formula, space group, case, theory, result, measured
tungsten phosphide, P-6m2, -1.5% biaxial strain in the (0001) plane, PBEsol, cell parameter a 3.164 Å; unit-cell parameter c 3.228 Å; ρ 12.74 g/cm3; mean nearest-neighbour (NN) spacing 2.438 Å; shortest P–neighbor distance in the first coordination shell 2.438 Å; longest P bond length in the first coordination shell 2.438 Å, "unstrained WP (MnP type, Pnma): density 12.06 g/cm³ (direct density measurement)"
Lu1 O8 Ta2 Y1, P2, at 4.5 GPa, PBEsol, cell parameter a 5.032 Å; unit-cell parameter b 5.298 Å; unit-cell parameter c 5.208 Å; ρ 9.068 g/cm3; mean nearest-neighbour (NN) spacing 1.964 Å; shortest O–neighbor distance in the first coordination shell 1.869 Å, -
As1 Ga1 In3 P1 Sb2, Pmm2, -, PBEsol, cell parameter a 4.331 Å; unit-cell parameter b 8.725 Å; unit-cell parameter c 6.159 Å; ρ 5.448 g/cm3; mean nearest-neighbour (NN) spacing 2.578 Å; shortest Ga–neighbor distance in the first coordination shell 2.540 Å, -
Nb1 O5 Ta1, P2/m, -1.5% uniaxial strain along [010], PBEsol, cell parameter a 5.615 Å; unit-cell parameter b 3.505 Å; unit-cell parameter c 12.02 Å; ρ 4.968 g/cm3; mean nearest-neighbour (NN) spacing 1.856 Å; shortest O–neighbor distance in the first coordination shell 1.806 Å, -
In4PAsSb2, P3m1, -2.25% biaxial strain in the (0001) plane, r2SCAN, cell parameter a 4.333 Å; unit-cell parameter c 14.79 Å; ρ 5.583 g/cm3; mean nearest-neighbour (NN) spacing 2.660 Å; shortest In–neighbor distance in the first coordination shell 2.557 Å; longest In bond length in the first coordination shell 2.834 Å, -
tantala, Cmmm, started as Cmmm, PBEsol, cell parameter a 3.845 Å; unit-cell parameter b 13.02 Å; unit-cell parameter c 3.865 Å; ρ 7.584 g/cm3; mean nearest-neighbour (NN) spacing 1.936 Å; d_min(Ta–any atom) 1.903 Å, Ta2O5 (orthorhombic): density 8 g/cm³
Mg1 O5 Si1 Sn1, Amm2, -, r2SCAN, cell parameter a 9.824 Å; unit-cell parameter b 3.707 Å; unit-cell parameter c 9.758 Å; ρ 4.693 g/cm3; mean nearest-neighbour (NN) spacing 1.862 Å; shortest Si–neighbor distance in the first coordination shell 1.677 Å, -
palladium, Fm-3m, at 4.5 GPa, r2SCAN, cell parameter a 3.882 Å; ρ 12.08 g/cm3; mean nearest-neighbour (NN) spacing 2.745 Å; shortest Pd–neighbor distance in the first coordination shell 2.745 Å; longest Pd bond length in the first coordination shell 2.745 Å; ΔV/V0 -2.242 %, "Pd (Fm-3m) at ambient pressure: density 12 g/cm³ (near STP); Pd (fcc, Fm-3m) at ambient pressure: a = 3.89 Å"